DFT results

r2SCAN run on ZrAgGe2 (P4/nmm, No. 129) finished: E_f = -0.39 eV/atom
SevenNet-0 (machine-learned potential) run on SmMn2Ga2 (I4/mmm) (remark: not the ground state) finished: E_f = -0.29 eV/atom
LDA run on NbWTe4 (Cm, No. 8) (remark: doubtful: it includes the strain energy of another functional's geometry) finished: E_f = -0.27 eV/atom
TM run on Li3MoO3Br3 (R3) (remark: doubtful: it includes the strain energy of another functional's geometry) finished: E_f = -1.65 eV/atom